nitrogen interstitial in the subsurface region of ScSi(010) (Sc-terminated), c < a < b setting, N coverage 1.7 nm⁻², lowest-energy site at depth ≤ 2.15 Å by BEEF-vdW on rescaled rev-vdW-DF2 geometries (remark: the same calculation in rev-vdW-DF2 missed its lab check on pure metals) => energy change on absorbing one nitrogen atom from NH₃ gas, leaving 3/2 H₂ in the gas phase (negative if energy is released) 0.59 eV
Si-terminated hexagonal MoSi₂(101̄1) slab with S in a subsurface interstitial position, 1.4 × 10¹⁴ S atoms/cm², most stable position down to a depth of 2.15 Å by BEEF-vdW on rescaled rev-vdW-DF2 geometries (remark: the same calculation in rev-vdW-DF2 missed its lab check on pure metals; a host atom moved far off its site; metastable, as a structure with a displaced host atom lies over 1 eV lower) => energy of absorption of sulfur with respect to gaseous H₂S minus H₂ (negative when exothermic) 3.95 eV, energy relative to adsorbed S 5.41 eV
oxygen interstitial in the subsurface region of Al₃Ta(110) (Al-terminated), 1.4 O nm⁻², minimum-energy site for 2.15 Å ≤ depth ≤ 5 Å by r2SCAN+rVV10 on rescaled rev-vdW-DF2 geometries (remark: the same calculation in rev-vdW-DF2 missed its lab check on pure metals) => energy of absorption of oxygen with respect to gaseous H₂O minus H₂ (negative when exothermic) 0.67 eV, energy relative to adsorbed O 2.33 eV
subsurface P interstitial in Ru(101̄0), 1.4 P nm⁻², minimum-energy site for 2.15 Å ≤ depth ≤ 4.3 Å by BEEF-vdW on rescaled rev-vdW-DF2 geometries (remark: the same calculation in rev-vdW-DF2 missed its lab check on pure metals; metastable, as a structure with a displaced host atom lies over 1 eV lower) => energy change on absorbing one phosphorus atom from PH₃ gas, leaving 3/2 H₂ in the gas phase (negative if energy is released) 2.67 eV, energy relative to adsorbed P 5.11 eV
subsurface interstitial Si under the Al/Ru-terminated RuAl(110) surface, 1.3 Si atoms/nm², most stable site 2.15 to 4.3 Å deep by rev-vdW-DF2 (remark: this method missed its lab check on pure metals; metastable, as a structure with a displaced host atom lies over 1 eV lower) => absorption energy (Si taken from solid Si, negative if exothermic) 3.81 eV, energy relative to adsorbed Si 4.92 eV
subsurface F (interstitial) at stepped Ir(211), 1.4 F nm⁻², minimum-energy site for 2.15 Å ≤ depth ≤ 4.3 Å by r2SCAN+rVV10 on rescaled rev-vdW-DF2 geometries (remark: the same calculation in rev-vdW-DF2 missed its lab check on pure metals; metastable, as a structure with a displaced host atom lies over 1 eV lower) => energy change on inserting one F atom into the solid from gaseous HF with evolution of ½ H₂ gas (negative if energy is released) 6.51 eV, energy relative to adsorbed F 7.09 eV
nitrogen interstitial in the subsurface region of NiAl(100) (Al-terminated), 1.5 × 10¹⁴ N atoms/cm², most stable position down to a depth of 2.15 Å by BEEF-vdW on rescaled rev-vdW-DF2 geometries (remark: the same calculation in rev-vdW-DF2 missed its lab check on pure metals; the clean slab may be magnetic) => energy change on absorbing one nitrogen atom from NH₃ gas, leaving 3/2 H₂ in the gas phase (negative if energy is released) 1.73 eV
O absorbed interstitially beneath the N-terminated (101̄1) surface of ε-phase TaN, 1.2 × 10¹⁴ O atoms/cm², most stable position down to a depth of 2.15 Å by rev-vdW-DF2 (remark: this method missed its lab check on pure metals; metastable, as a structure with a displaced host atom lies lower) => energy of absorption of oxygen with respect to gaseous H₂O minus H₂ (negative when exothermic) 0.14 eV, energy relative to adsorbed O 2.46 eV
subsurface interstitial F under the Co/Si-terminated CoSi2(110) surface, 1.2 F atoms/nm², most stable site up to 2.15 Å deep by RPBE on rescaled rev-vdW-DF2 geometries (remark: the same calculation in rev-vdW-DF2 missed its lab check on pure metals) => energy change on inserting one F atom into the solid from gaseous HF with evolution of ½ H₂ gas (negative if energy is released) 3.21 eV, energy relative to adsorbed F 4.21 eV
oxygen interstitial in the subsurface region of ZrSi₂(021) (Si-terminated), c < a < b setting, O coverage 1.6 nm⁻², lowest-energy site at depth ≤ 2.58 Å by rev-vdW-DF2 (remark: this method missed its lab check on pure metals) => energy of absorption of oxygen with respect to gaseous H₂O minus H₂ (negative when exothermic) 0.30 eV, energy relative to adsorbed O 1.84 eV
subsurface interstitial F under the Ni/Si-terminated NiSi(010) surface, axes b < a < c, 1.7 F atoms/nm², most stable site 2.15 to 4.3 Å deep by BEEF-vdW on rescaled rev-vdW-DF2 geometries (remark: the same calculation in rev-vdW-DF2 missed its lab check on pure metals) => energy change on inserting one F atom into the solid from gaseous HF with evolution of ½ H₂ gas (negative if energy is released) 2.89 eV, energy relative to adsorbed F 4.46 eV
subsurface interstitial F under the Co/Si-terminated CoSi(100) surface, 1.3 F atoms/nm², most stable site up to 2.15 Å deep by RPBE on rescaled rev-vdW-DF2 geometries (remark: the same calculation in rev-vdW-DF2 missed its lab check on pure metals; the clean slab may be magnetic) => energy change on inserting one F atom into the solid from gaseous HF with evolution of ½ H₂ gas (negative if energy is released) 4.29 eV
subsurface interstitial C under the ferromagnetic Ni(111) surface, 2.1 C atoms/nm², most stable site 2.15 to 4.3 Å deep by rev-vdW-DF2 (remark: this method missed its lab check on pure metals) => ΔE_abs of C vs. gas-phase CH₄ − 2 H₂ (negative = exothermic) 1.77 eV, energy relative to adsorbed C -0.24 eV
subsurface N interstitial in Nb(110), 1.6 × 10¹⁴ N atoms/cm², most stable position down to a depth of 2.15 Å by rev-vdW-DF2 (remark: this method missed its lab check on pure metals) => energy change on absorbing one nitrogen atom from NH₃ gas, leaving 3/2 H₂ in the gas phase (negative if energy is released) -1.48 eV, energy relative to adsorbed N 0.39 eV
nitrogen interstitial in the subsurface region of NbSi₂(101̄2) (Si-terminated), 1.0 × 10¹⁴ N atoms/cm², most stable position down to a depth of 2.15 Å by RPBE on rescaled rev-vdW-DF2 geometries (remark: the same calculation in rev-vdW-DF2 missed its lab check on pure metals) => energy change on absorbing one nitrogen atom from NH₃ gas, leaving 3/2 H₂ in the gas phase (negative if energy is released) 1.44 eV, energy relative to adsorbed N 1.44 eV
subsurface B interstitial in Mo(100), 1.3 B nm⁻², minimum-energy site for 2.15 Å ≤ depth ≤ 4.3 Å by rev-vdW-DF2 (remark: this method missed its lab check on pure metals) => energy change on absorbing one boron atom from BH₃ gas, leaving 3/2 H₂ in the gas phase (negative if energy is released) 0.27 eV, energy relative to adsorbed B 2.59 eV
subsurface S interstitial in Ta(110), 1.6 × 10¹⁴ S atoms/cm², most stable position down to a depth of 2.15 Å by BEEF-vdW on rescaled rev-vdW-DF2 geometries (remark: the same calculation in rev-vdW-DF2 missed its lab check on pure metals; a host atom moved far off its site) => energy of absorption of sulfur with respect to gaseous H₂S minus H₂ (negative when exothermic) -0.08 eV, energy relative to adsorbed S 3.26 eV
subsurface S interstitial in Pt(111), 2.1 S nm⁻², minimum-energy site for 2.15 Å ≤ depth ≤ 4.3 Å by rev-vdW-DF2 (remark: this method missed its lab check on pure metals; in this small cell a structure with slid planes lies lower) => energy of absorption of sulfur with respect to gaseous H₂S minus H₂ (negative when exothermic) 2.32 eV, energy relative to adsorbed S 4.40 eV